Calculated properties

LDA run on Nb₂CSi [#25] finished: volume = 14 Å³ per atom
PET-OMat-S+D3(BJ) (machine-learned potential) run on ordered HgS₀.₂₅Se₀.₇₅ [#8] finished: volume = 29 Å³ per atom
r2SCAN run on Co₂AgAl [#156], -1% uniaxial strain parallel to [1-100] finished: volume = 13 Å³ per atom
HSE06 run on ordered Sn₂.₅Ge₀.₅C₂ [#119] finished: volume = 18 Å³ per atom